First-principles data

Formula  Theory  Ba-O distance to the leaving ligand in the reactant [Å]  Total Wiberg-Mayer bond order to the leaving ligand  Relaxed force constant of the bond that breaks [N/m]  Bader charge on the leaving ligand in the reactant [e]  Electronic dissociation energy to unrelaxed fragments [kJ/mol]
gas-phase reaction Ba(OtBu)2 → Ba(OtBu) + OtBu  PBE0-D3(BJ)  2.252  0.34  175  -0.79  389